Calculated properties

Within WC, a neutral aluminum vacancy in Ni2AlO4 (space group I41/amd, tetragonal) (28-atom host supercell) is found to have a density of states within about 0.4 eV of the Fermi level of 0.420 states/eV per atom, a spin polarisation near the Fermi level of 86.78 %, a net spin moment of the cell of 8.986 μB and a largest spin moment on one atom of 0.895 μB.

Within HSE06, HfTi4Mo3Si8 (space group Pmm2) is found to have a density of states within about 0.4 eV of the Fermi level of 0.376 states/eV per atom.

Within LDA, a neutral aluminum vacancy (next to 12 Al) in TiAl7 (space group Fm-3m, cubic) (32-atom host supercell) is found to have a density of states within about 0.4 eV of the Fermi level of 0.588 states/eV per atom.

Calcium replacing barium (site 2 of 2) in BaGaGe (space group P63/mmc, hexagonal) (1 out of 12) was studied in HSEsol, where its density of states within about 0.4 eV of the Fermi level equals 0.363 states/eV per atom.

Ta3V4Sn (space group P4/mmm, tetragonal) was studied in r²SCAN, where its density of states within about 0.4 eV of the Fermi level equals 1.099 states/eV per atom.

Within r2SCAN+D3(BJ), the neutral carbon interstitial in YCu4Ga8 (space group C2/m, monoclinic) (26-atom host supercell) is found to have a density of states within about 0.4 eV of the Fermi level of 0.247 states/eV per atom.

Within r2SCAN+SOC, Cu2PdGeSe4 (space group I-42m, tetragonal) is found to have a density of states within about 0.4 eV of the Fermi level of 0.559 states/eV per atom.

A neutral Ge-on-Cu antisite (next to 12 Cu) in Cu7Ge (space group Fm-3m) (32-atom cell) was studied in PBEsol, where its density of states within about 0.4 eV of the Fermi level equals 0.312 states/eV per atom.

Pb substituting for Si (4-fold site) in La2TiRh4Si3 (space group C222) (1 in 9) was studied in HSE06, where its density of states within about 0.4 eV of the Fermi level equals 0.465 states/eV per atom.

Zr2NbPt9 (space group P4/mmm, tetragonal) was studied in PBEsol (remark: doubtful: the average over energy may be far from the value at the Fermi level itself, and can even change the other way), where its density of states within about 0.4 eV of the Fermi level equals 0.676 states/eV per atom.

Cr substituting for Ti in TiPdGe (space group P31m) (1 in 9) was studied in HSE06 (remark: doubtful: the cells may be in different spin or electronic states, so their differences needn't come from the stated change), where its density of states within about 0.4 eV of the Fermi level equals 0.366 states/eV per atom, its spin polarisation near the Fermi level equals 7.82 % and its net spin moment of the cell equals 2.06 μB.

Pd15WAl32 (space group Im-3m) was studied in r²SCAN (remark: doubtful), where its density of states within about 0.4 eV of the Fermi level equals 0.359 states/eV per atom.